First-principles data

Q: What does r2SCAN+rVV10 give for WF6 adsorbed on bare bixbyite Y2O3(111) (coverage 0.52 per nm², intact)?
A: The shortest bond from adsorbate F to surface Y is 2.34 Å, the shortest bond from adsorbate W to surface O is 1.84 Å and the largest Δr(W–F) upon adsorption is 0.208 Å.